Nb2WMoSe8 [P1, #1], neutral Se monovacancy (VSe) (site 7 of 8), 24-atom cell, from the pure elements by r2SCAN+rVV10 -> formation energy 2.8 eV
TaMo [I4/mmm], (110) surface, 14.4 Å film by r2SCAN+SOC -> work function 4.0 eV